First-principles data

When a surface O atom (bonded to 3 Mo, and to Si of the adsorbate; 0.3 Å above the adsorbate-free surface's top heavy atom) beside reacted SiF4 (split into F3Si (on O) and F (on Mo)) on Mo(110) slab with a p(2×1) array of O adatoms in threefold-coordinated hollows (½ monolayer) (areal coverage of 0.89 per square nanometer) is calculated with RPBE ΔSCF on r²SCAN+rVV10 geometries (remark: its lab check passed, but had no case like this; other products may be lower), the core-level O 1s binding energy (from the Fermi level, calibrated to one measured line) is 531.99 eV.
We ran DFT (r2SCAN) on P42/nmc-phase HfO2 whose cation sites are 6.25% In and whose O sites are 1.56% vacant, the vacancies compensating the dopant (in-plane cell vectors of the polar phase's (111) plane scaled by +2% biaxial strain, own orientation of lowest energy, one special quasi-random Hf30In2O63 cell) (remark: the same calculation in r2SCAN+rVV10 missed its lab check; the tetragonal cell is distorted, and is tetragonal only on average) and found that its mean static permittivity (at fixed strain) is 35.0, its static permittivity normal to the film (at fixed strain, with its fourfold axis at about 55° to the film's normal) is 33.3, its lowest principal static permittivity (at fixed strain) is 19.1, its middle principal static permittivity (at fixed strain) is 34.4 and its highest principal static permittivity (at fixed strain) is 51.7.